Computed values

When KLiSeCl6 (space group P312) is calculated with r²SCAN+rVV10, the effective mass of conduction electrons within the a–b plane is 3.7 m₀ and the conduction-band effective mass along c is 1.7 m₀.

When TaCu5Zn4 (space group P4/mmm) is calculated with r2SCAN, the product of resistivity and electron mean free path along the least favourable axis is 15.1 ×10⁻¹⁶ Ω m².